First-principles data

PdCu7 [Fm-3m] by GGA-PBEsol → Poisson's ratio from the Hill-averaged bulk and shear moduli 0.335, isotropic aggregate V_P 5.166 km/s, v_t (polycrystal) 2.572 km/s, elastic-constant Debye temperature T_D 377.5 K